Crystal & Symmetry & System & Functional & Remark & Hafnium-177 hyperfine interaction tensor eigenvalue closest to zero [MHz] & Intermediate-magnitude principal value of the ¹⁷⁷Hf hyperfine tensor [MHz] & ¹⁷⁷Hf principal hyperfine coupling constant (largest in magnitude) [MHz] \\
\hline
monoclinic hafnia & P2$_1$/c & Ni at the Hf position, charge 0, spin 1, about C1 symmetry, nucleus: Hf with 7 O at 2.04 to 2.25 Å, 3.82 Å from the atom with the most spin & HSE06 & hardly checked against measurements for such a metal; the ground state is unsure; the isotropic part lacks core polarization & -7.50 & -7.86 & -8.64 \\